DFT results

Compound	Symmetry	Case	Functional	Remark	Result
VRu15B24	P3m1	-	r2SCAN meta-GGA	the magnetic order is undecided	largest atomic magnetic moment 0.19 μB; saturation magnetization 0.01 T; absolute spin polarisation at the Fermi level 2 %; energetic preference for ferromagnetism over the lowest-lying alternative ordering 0.0 meV per magnetic atom
Hf3SnO8	P2	-	DD-RSH-CAM with spin-orbit coupling	-	calculated DD-RSH-CAM minimum direct gap minus fundamental gap 0.13 eV
Ru-In compound RuIn3	P42/mnm	-	the study of doping limits (r2SCAN+rVV10, against HSE06's band edges)	-	p-type pinning energy relative to the VBM -0.54 eV
Y-Ni-Ir compound Y2NiIr3	R-3m	(0001)-oriented surface, spin-restricted	r2SCAN meta-GGA	-	work function 2.95 eV
alpha-tungsten monoboride (112) surface	-	-	the study of adsorption in HSE06+D4 (starting from r2SCAN's structures)	-	adsorption energy E_ads of CO calculated using HSE06 with the D4 dispersion correction -1.86 eV
CuGa2AsS2	I-4m2	(001) surface	RPBE	-	DFT (RPBE) adsorption energy for C* 5.09 eV
barium tin sulfide (Ba4SnS5)	I4/m	-	r2SCAN+rVV10	-	D_calc 4.43 g/cc; cohesive energy Ec 4.78 eV per atom
ZnZrB4C16N16 (0001) surface	P-3m1	-	r2SCAN+rVV10	-	surface energy 0.22 J/m^2
barium cobalt oxide (Ba3Co10O17)	R-3m	-	r2SCAN meta-GGA	the magnetic order is undecided	net magnetic moment μ 0.13 μ_B/atom
Ba-Pd-Ga compound BaPd6Ga4	P-6m2	(21-31)-oriented surface	r2SCAN meta-GGA	-	surface energy 1.13 J/m^2
Ga4GeC4	P63mc	-	r2SCAN+rVV10	-	E_form 0.46 eV per atom
uranium nickel antimonide (U3Ni3Sb4)	I-43d	-	r2SCAN meta-GGA	-	mean atomic volume 21.0 A^3/atom
Ir-Al compound Ir2Al3	Immm	(013)-oriented surface	r2SCAN meta-GGA	-	surface energy 1.84 J/m^2
Ba2NF	R-3m	-	r2SCAN meta-GGA	-	E_form -1.97 eV per atom
Cu2HgSnTe2Se2	C2	-	the study of doping limits (r2SCAN+rVV10, against HSE06's band edges)	-	n-type dopability limit below the conduction-band minimum (CBM) -0.02 eV; p-type pinning energy relative to the VBM -0.05 eV; lower of the n-type and p-type doping limits -0.05 eV
calcium molybdenum oxide (Ca3MoO6)	R-3	-	HSE06 hybrid DFT	-	calculated direct gap Eg^dir 4.03 eV